With PET-OMat-S (machine-learned potential), we obtain for KLi2Sb (Pmmn) a ΔE$_{f}$ of -0.57 eV atom⁻¹.

With r²SCAN, we obtain for a neutral F vacancy (site 3 of 3) in KFeAgF6 (C2) (27-atom cell) (remark: doubtful: the cells may be in different spin or electronic states, so their differences needn't come from the stated change) a calculated maximum bandgap in the neighbourhood of the Fermi energy of 1.371 eV and a calculated energy gap between occupied and unoccupied states of 0.119 eV.

With LDA, we obtain for a (110) surface slab of AuCu$_{2}$Zn (film thickness ca. 9 Å, Miller indices {101} in the underlying tetragonal lattice, Hg substitution at the outermost Au positions) (remark: doubtful) a vacuum work function of 4.95 eV.

With r²SCAN-L, we obtain for Sc$_{3}$AsTe$_{2}$ (C2/c) a DOS within ~0.4 eV of E$_{F}$ of 0.588 states/eV per atom.